Calculated properties

## normal spinel MgAl₂O₄
revTPSS results
c33: 265 GPa
c44: 143 GPa
c66: 143 GPa
experimental value: C44 153 GPa (298 K)